Computed values

| compound | case | functional | remark | energy of the crystal that it was cut from relative to the bulk monoclinic (P21/c) phase [meV per cation] |
|---|---|---|---|---|
| a free-standing (110) film of 6 cation layers cut from tetragonal (P42/nmc) ZrO2 | indexed on a 3.6 × 3.6 × 5.2 Å cell, 1×2 cell, bare, held to its symmetry | r2SCAN+rVV10 | not checked against measurements | 60.9 |
| free-standing cubic (P$\bar{4}$3m) HfO$_2$(111) slab with 5 cation layers | in-plane lattice relaxed, with areas as cut, bare, held to its symmetry | PBEsol on r2SCAN+rVV10 geometries | not checked against measurements | 155.8 |
| a free-standing (111) film of 3 cation layers cut from polar orthorhombic (Pca21) Hf0.5Zr0.5O2 | polar axis c, Hf and Zr in alternate planes, with 4 × (O replaced by 2 F) on each face per 45 Å² cell | r2SCAN on r2SCAN+rVV10 geometries | not checked against measurements | 54.6 |